{"compound": "MgO", "system": "magnesium-site vacancy (V_Mg), charge -1, spin 1/2, about C4v symmetry, nucleus: Mg with 6 O at 2.01 to 2.22 Å, 2.22 Å from the atom with the most spin", "method": "r²SCAN on HSE06 geometries", "remark": "HSE06, which gave the structure, may spread the hole too far", "²⁵Mg quadrupolar coupling constant CQ [MHz]": 3.83, "net unpaired spin inside the atomic Voronoi polyhedron [electrons]": 0.006}